Si (001) (2×1 phase, H-capped elsewhere), band of the rock of SiH3 bonded to Si (2 modes per cell) at the reacting site after the step Si2H6(g) → Si2H5* + H* (at the two atoms of one dimer (bare Si and bare Si)), 2.4 nm² cell; r²SCAN+rVV10 (remark: the product may have lower forms); harmonic wavenumber of the lowest mode in the band: 507 1/cm; ω_harm (highest mode of the band): 515 1/cm
Mo(NH2)(HF)F2* → Mo(NH2)F2* + HF* on the Mo/N-terminated β-Mo2N(001) surface; optB88-vdW//rev-vdW-DF2 (remark: the same calculation in rev-vdW-DF2 missed its lab check); ETS − EIS, with the adsorbed reactant as initial state: 0.16 eV
LuNiGe (space group Pnma), r2SCAN structure, axes b < a < c; r²SCAN+SOC + Boltzmann transport with a constant relaxation time (remark: the same calculation in r2SCAN missed its lab check on Hall coefficients for a constant mean free path; so anisotropic that a polycrystal's value can lie far from the mean); ordinary RH (B ∥ a, B → 0, 295 K): 5.91 ×10⁻¹⁰ m³/C; ordinary Hall coefficient R0 at 295 K in a weak field parallel to b (negative for electron-like carriers): 0.745 ×10⁻¹⁰ m³/C; low-field ordinary Hall coeff. (295 K, B ∥ c, n-type negative): 2.82 ×10⁻¹⁰ m³/C; directional mean of the ordinary Hall coefficient for ωcτ ≪ 1 at 295 K (RH < 0 for electrons): 3.16 ×10⁻¹⁰ m³/C
the gas-phase dissociation MoCl4(OH)⁺ → MoCl3(OH) + Cl⁺; ωB97M-V//ωB97X-D3(BJ) (remark: not checked against measurements); energy of dissociation at 0 K: 5.83 eV